## indium gallium aluminum antimonide (In4GaAl3Sb8) in I-4m2
PET-MAD-S 1.6+D3(BJ) (machine-learned potential) results
Hill-averaged shear modulus GH: 22.74 GPa
isotropic Young's modulus in the Voigt–Reuss–Hill (VRH) scheme: 58.81 GPa
single-crystal elastic constant C11: 82.68 GPa
single-crystal elastic constant C12: 22.51 GPa
single-crystal elastic constant C13: 37.37 GPa
single-crystal elastic constant C33: 66.90 GPa

## Cd3Hg2S5 in I-4m2
mBEEF results
remark: doubtful: it includes the strain energy of another functional's geometry
formation energy per atom: -0.5 eV/atom